First-principles data

AgTa3 (space group Pm-3n)
functional: PBEsol
bulk modulus: 201 GPa

BiInTe2 (space group C2/m)
functional: PBEsol
bulk modulus: 31 GPa

In2GaBSb2As2 (space group Pmm2)
functional: PBEsol
bulk modulus: 59 GPa

Ge5S4Se (space group R-3m)
functional: PET-OMAD-S (machine-learned potential)
bulk modulus: 70 GPa

S3SiZn (space group R-3)
functional: PBEsol
bulk modulus: 45 GPa

AgCdCuS4Si (space group I-4)
functional: PBEsol
bulk modulus: 77 GPa

AlIn2N4Sc (space group Cmmm)
functional: SevenNet-0 (machine-learned potential)
bulk modulus: 191 GPa

Cs2GeCl2I2 (space group I4/mmm)
functional: PET-OMAD-S (machine-learned potential)
bulk modulus: 15 GPa